Calculated properties

| crystal | symmetry | method | result |
|---|---|---|---|
| CsFeO3 | P63/mmc | r²SCAN+U | density ρ 4.62 g/cm3; energy relative to competing phases 105 meV per atom |
| Li2Mn2(SO4)3 | Fmm2 | r²SCAN | atomic volume 11.4 A^3/atom |